First-principles data

tetragonal YC2 (I4/mmm) by r²SCAN -> density 4.49 g/cm³, cohesive energy 6.81 eV/atom, states at Fermi level 0.246 per eV per atom; vs observed: density 4.58 g/cm³ (X-ray density), cohesive energy 6.81 eV per atom (tetragonal, atomization energy from thermochemical data at 298 K)
Cu2HgSnSe4 (P-4m2) by r2SCAN+rVV10 -> net magnetic moment 0.00 μB/atom
Al3CrZr24N32 (Pm-3m) by r²SCAN -> formation energy -1.79 eV/atom
TiGe2O6 (Pnnm) by r²SCAN -> volume 9.7 Å³/atom
SnB12Cl12 (Cm) by r²SCAN -> formation energy -0.84 eV/atom
Cs2CuVTe3S (P-1) by r²SCAN -> lattice thermal conductivity along a at 300 K by the Boltzmann equation in r2SCAN 0.37 W/(m K), lattice thermal conductivity along b at 300 K by the Boltzmann equation in r2SCAN 0.21 W/(m K), lattice thermal conductivity along c at 300 K by the Boltzmann equation in r2SCAN 0.16 W/(m K), free path beyond which half of the heat is carried at 300 K by the Boltzmann equation in r2SCAN 2.9 nm, mean lattice thermal conductivity with one isotope of each element at 300 K by the Boltzmann equation in r2SCAN 0.24 W/(m K), share of the heat-carrying phonons' scattering that is by four-phonon collisions at 300 K by the Boltzmann equation in r2SCAN 16.5 %
Fe2SiO4 (Fd-3m), temperature: 300 by Boltzmann equation in PET-OMat, on a structure that the potential relaxed and DFT didn't -> share of the lattice thermal conductivity that is tunnelling between modes at 300 K by the Boltzmann equation in a learned potential 5.97 %, share of the heat-carrying phonons' scattering that is by four-phonon collisions at 300 K by the Boltzmann equation in a learned potential 6.0 %, free path beyond which half of the heat is carried at 300 K by the Boltzmann equation in a learned potential 33.4 nm, lattice thermal conductivity along a at 300 K by the Boltzmann equation in a learned potential 11.66 W/(m K), lattice thermal conductivity along b at 300 K by the Boltzmann equation in a learned potential 11.66 W/(m K), lattice thermal conductivity along c at 300 K by the Boltzmann equation in a learned potential 11.66 W/(m K); vs observed: Fe2SiO4 (fayalite, Pnma): thermal conductivity 3.16 W/(m K)
K3MgP (P4/nmm) by r²SCAN (remark: the magnetic order is undecided) -> net magnetic moment 0.03 μB/atom
CuTeCl5 (C2), temperature: 300, bands: hse06, carriers: electrons, doping: 19 by r2SCAN's bands fitted to HSE06's (with spin-orbit coupling) -> band gap of the bands used, in HSE06 with spin-orbit coupling 1.45 eV
Bi12Ir15Sb5S16 (R3) by r2SCAN+rVV10 -> shear modulus 76 GPa, Young's modulus 192 GPa
BaYMnH6 (F-43m) by HSEsol, of the electrons alone, at long wavelengths -> birefringence 0.000, refractive index 2.404
AgAuAs2Te2 (P-1) by r2SCAN+rVV10 -> density 7.73 g/cm³, energy above competing phases 39 meV/atom, cohesive energy 3.03 eV/atom
phenakite-type Be2GeO4 by a learned potential, Reuss's bound at 300 K, on a structure that the potential relaxed and DFT didn't -> Reuss bulk modulus at 300 K by a learned potential 172.9 GPa
SrAl2Bi2 (R-3m) by HSE06+D3 -> volume 30.3 Å³/atom
K2Ta4O11 (R-3c), no spin by r²SCAN -> volume 12.4 Å³/atom
CoNi4Zn2Si8 (I-4m2) by phonons alone in r2SCAN, at 300 K -> mean free path of electrons at 300 K in r2SCAN 11.0 nm